PBEsol gives KGaPH (P3m1) a Voigt–Reuss–Hill shear modulus of 26.41 GPa, a polycrystalline Young's modulus (Hill) of 64.66 GPa, an elastic tensor component C11 of 106.7 GPa, an elastic tensor component C12 of 28.72 GPa and an elastic tensor component C13 of 19.80 GPa.
MACE-MPA-0 (machine-learned potential) predicts that orthorhombic La4Ni4As2SbP (Imm2) has a Voigt–Reuss–Hill shear modulus of 41.07 GPa, a polycrystalline Young's modulus (Hill) of 106.7 GPa, a highest Γ-point phonon frequency of the simulation cell of 316.5 1/cm, an isotropic Poisson ratio (VRH) of 0.299, a v_L (polycrystal) of 4.473 km/s and a transverse wave speed c_T in a polycrystalline solid of 2.394 km/s.
PET-OMat-S (machine-learned potential) gives cubic ScNbCo4 (F-43m) a Voigt–Reuss–Hill shear modulus of 79.08 GPa, a polycrystalline Young's modulus (Hill) of 204.7 GPa, an elastic tensor component C11 of 252.4 GPa, an elastic tensor component C12 of 122.8 GPa, an elastic tensor component C44 of 90.35 GPa and an isotropic Poisson ratio (VRH) of 0.294.
PET-MAD-S 1.6 (machine-learned potential) predicts that monoclinic InScGaY2N5 (Cm) has a Voigt–Reuss–Hill shear modulus of 39.91 GPa, a polycrystalline Young's modulus (Hill) of 108.6 GPa, an isotropic Poisson ratio (VRH) of 0.360, a v_L (polycrystal) of 5.975 km/s, a transverse wave speed c_T in a polycrystalline solid of 2.791 km/s and a Debye temperature (elastic) of 375.4 K.